Hf4GaN3 (hafnium gallium nitride) in P6_3/mmc by rVV10 -> near-Fermi-level density of states (DOS, window half-width ≈ 0.4 eV) 0.230 states/eV per atom